Simulation summary

## adlayer of dmpd on Ru(10-15), 1.35 nm² cell, dmpd: 2,4-dimethylpentadienyl
rev-vdW-DF2 results
remark: not checked against measurements
adlayer formation energy per adsorbate at 0.7/nm², with gaseous CH₄ and H₂ as reference states: 3.12 eV
adlayer formation energy per adsorbate at 1.5/nm², with gaseous CH₄ and H₂ as reference states: 3.33 eV
adlayer formation energy per adsorbate at 2.2/nm², with gaseous CH₄ and H₂ as reference states: 4.27 eV
adlayer formation energy per adsorbate at 3.0/nm², with gaseous CH₄ and H₂ as reference states: 4.85 eV